Calculated properties

At the r²SCAN level, AlBN2 (space group R3m) (+1% biaxial strain in the (0001) plane) shows a length of lattice vector a of 2.881 angstrom, a c-axis lattice parameter of 13.93 angstrom, a calculated density of 3.275 g/cc, an avg. NN distance r_NN of 1.649 angstrom, a shortest Al–X distance (X in the first shell) of 1.811 angstrom and a distance from Al to its farthest first-shell neighbor of 1.872 angstrom.

At the MACE-MPA-0 (machine-learned potential) level, ScNbGe2 (space group Pmn21) ((100) in-plane biaxial strain of +0.75%) shows an E(ε) − E(0) of 1.257 meV/atom and a mean in-plane stress σ_∥ (positive = tensile) of 1.495 GPa.

At the PBEsol level, Ge3Pb2C3 (space group P3m1) shows a V/N of 16.9 Å3/atom.

At the LAK level, TiHfCN (space group Pm) (+1.6% uniaxial strain along [001], other dimensions held) shows a DOS within ~0.4 eV of E_F of 0.287 states/eV per atom.